Calculated properties

SrPd4As3 (P4/mmm, #123) | DFT-r2SCAN | L* 76 | colour parameter a* -2 | CIELAB b* 13 | chroma C* 13
La2Rh2Ag (P4/mbm, #127) | DFT-r2SCAN | L* 79 | colour parameter a* -1 | CIELAB b* 2 | chroma C* 3
Sc8Si3Te4S (R-3m, #166) | DFT-r2SCAN | L* 68 | colour parameter a* 6 | CIELAB b* 1 | chroma C* 6
ScMgPd2Ga2 (P-3m1, #164) | DFT-r2SCAN | L* 75 | colour parameter a* 13 | CIELAB b* 5 | chroma C* 14
TaRhGa2 (P4/mmm, #123) | DFT-r2SCAN | L* 79 | colour parameter a* -3 | CIELAB b* 7 | chroma C* 8
In6Sn5 (C2/m, #12) | DFT-r2SCAN | L* 93 | colour parameter a* 0.00 | CIELAB b* 0.00 | chroma C* 0.00
YScMgAg (P4mm) | DFT-r2SCAN | L* 77 | colour parameter a* 3 | CIELAB b* 3 | chroma C* 5
Y2PtCu (Pmc21) | DFT-r2SCAN | L* 75 | colour parameter a* 4 | CIELAB b* 7 | chroma C* 8
Y2CuAu3Si4 (P-4m2, #115) | DFT-r2SCAN | L* 79 | colour parameter a* -1 | CIELAB b* 2 | chroma C* 2
CaGaAl2 (Pnma, #62) | DFT-r2SCAN | L* 79 | colour parameter a* -2 | CIELAB b* -2 | chroma C* 3
Sc8As3NS3 (R-3m, #166) | DFT-r2SCAN | L* 62 | colour parameter a* -1 | CIELAB b* -3 | chroma C* 3
Ba2NiZn3Ge4 (P-4m2, #115) | DFT-r2SCAN | L* 77 | colour parameter a* -5 | CIELAB b* 5 | chroma C* 7